DFT results

compound	space group	system	functional	remark	upper bound on the barrier to 3D long-range migration, E_m [eV]
tetragonal Ta4N5	I4/m	Ti hopping between interstitial positions	HSE06 on r2SCAN geometries	not checked against measurements	5.48